Simulation summary

r2SCAN predicts that AlNb4C3 MAX phase has a c13 of 134 GPa, a c33 of 361 GPa and a c44 of 167 GPa.